RuCu3Al3 [R3m] was studied in LDA, where its theoretical electronic band gap equals 0.00 eV.
Cd5Zn2Se2Te5 [R3m] (+2.4% uniaxial strain along [0001], other dimensions held) was studied in HSE06, where its theoretical electronic band gap equals 0.94 eV.
Within LDA, orthorhombic Sr2Co3Ag4 [#69] (remark: not the ground state; doubtful: it includes the strain energy of another functional's geometry) is found to have an E_f of 0.16 eV atom⁻¹.
Within SCAN+rVV10, tetragonal LaAg2Pb2 [#139] is found to have an average DOS within approximately ±0.2 eV of the Fermi level of 0.251 states/eV per atom.
Within WC, In4SiO8 [C2/m] (at 16 GPa) is found to have a volume per atom of 11.4 Å^3/atom.
Ca2MgRh2 [Immm] was studied in r2SCAN, where its elastic Debye temperature θD equals 298.9 K.
In3AlP4 [Cm] was studied in r2SCAN, where its average nearest-neighbor distance at the 4-coordinate P site equals 2.510 Å.
Within PBEsol, cubic Ir2VAl [#225] is found to have a volume per atom of 13.7 Å^3/atom.
Within optB86b-vdW, hexagonal Sn4C2AsSe [#187] is found to have an average DOS within approximately ±0.2 eV of the Fermi level of 0.247 states/eV per atom.
Within PBEsol+DMFT, HfMnIrRh [F-43m] is found to have a largest long-lived d-shell local moment in the paramagnetic state of 4.012 μ_B and a largest instantaneous d-shell magnetic moment of 4.105 μ_B.
monoclinic C16H11BrO [#14] (at 0.5 GPa) was studied in r2SCAN+D3(BJ), where its mh* (harmonic average over directions) equals 3.972 m₀.
Within PET-OMat-S (machine-learned potential), cubic TiRu2Si [#225] (+0.5% uniaxial strain along [110]) is found to have an E_strained − E_unstrained of 0.320 meV atom⁻¹ and a σ (uniaxial, tension positive) of 1.542 GPa.
Within PBEsol, alpha-NiMoO4 [#12] is found to have a CBM effective mass of 1.82 m₀.
Within vdW-DF2, monoclinic C4H6Te4 [#14] is found to have an E_f of 0.17 eV atom⁻¹.
Within LDA, trigonal Cs2NaVI6 [#164] is found to have a total magnetic moment per atom of 0.20 μB per atom.
Nb2VSi2 [P4/mbm] was studied in PET-OMat-S (machine-learned potential), where its C44 equals 135.4 GPa, its Hill-averaged Poisson ratio equals 0.254, its polycrystalline longitudinal elastic wave velocity vl equals 7.230 km s⁻¹, its isotropic aggregate VS equals 4.150 km s⁻¹ and its elastic Debye temperature θD equals 554.0 K.
orthorhombic LiMnPO [#51] was studied in r2SCAN, where its power reflection coefficient at 589 nm equals 41.36 %, its refractive index at 589 nm equals 3.812, its optical constant k at λ = 589 nm equals 1.687, its refractive index at 193 nm equals 1.319 and its optical constant k at λ = 193 nm equals 1.309.
Within r2SCAN, hexagonal PbTe [#194] (-2% uniaxial strain along [0001]) is found to have an energy at which optical absorption first reaches 10 per micrometre of 1.742 eV, a power reflection coefficient at 589 nm of 58.23 %, a refractive index at 589 nm of 6.382, an optical constant k at λ = 589 nm of 2.572, a refractive index at 193 nm of 0.586 and an optical constant k at λ = 193 nm of 2.016. In experiments on unstrained PbTe (Fm-3m), the refractive index is 5.64.
trigonal SnTaMoS6 [#156] was studied in HSE06, where its average DOS within approximately ±0.2 eV of the Fermi level equals 0.214 states/eV per atom.
monoclinic LaAuO2 [#13] was studied in HSE06, where its theoretical min. direct gap equals 2.109 eV.
rhombohedral LiLa2FeO6 [#148] (-1% biaxial strain in the (11-20) plane) was studied in r2SCAN+rVV10 (remark: not the ground state), where its volume per atom equals 10.9 Å^3/atom.
Cu3Tl2SeS [R3m] was studied in r2SCAN, where its E_f equals -0.22 eV atom⁻¹.
Within r2SCAN+rVV10, graphite (C) [P63/mmc] is found to have a power reflection coefficient at 589 nm of 27.10 %, a refractive index at 589 nm of 2.501, an optical constant k at λ = 589 nm of 1.210, a refractive index at 193 nm of 0.819 and an optical constant k at λ = 193 nm of 0.626. When it is measured, the refractive index is 2.5 (graphite, at 589 nm).
Within r2SCAN, tetragonal TiIr2Ni [#119] is found to have an average DOS within approximately ±0.2 eV of the Fermi level of 0.967 states/eV per atom and a Fermi velocity averaged over the Fermi surface of 2.499 10⁵ m/s.